| crystal | case | functional | H–C bond length at the defect (64-site supercell, single k-point) [angstrom] | total spin moment m<sub>spin</sub> [Bohr magnetons] |
|---|---|---|---|---|
| zinc-blende SiGe | C<sub>Si</sub>–H<sub>i</sub> pair, an ordered alloy, charge 0, C3v symmetry | DFT-r2SCAN | 1.110 | 1 |